Simulation summary

According to r2SCAN+rVV10, an unsaturated bond on a Si atom bonded to three other Si atoms, close to the interface of SiO2 on Si(001), model 3 (0.8 Å into the Si from interface 2, total charge 0, reaction: Si• + H2 → Si-H + H) (remark: one path at one site in one model; the end was held apart, and is no minimum; the same calculation in HSE06 missed its lab check) has a reaction energy (negative = exothermic) of 1.07 eV.